First-principles data

HSE06 hybrid DFT run on O vacancy with added NH near the interface of SiO2 on relaxed Si0.25Ge0.75(001), z = 0.0 Å into amorphous SiO2, with z = 0 at interface 1 (remark: one site in one model; shallow levels aren't counted) finished: stable charge state q for EF anywhere in the Si0.25Ge0.75 band gap = 0.00 e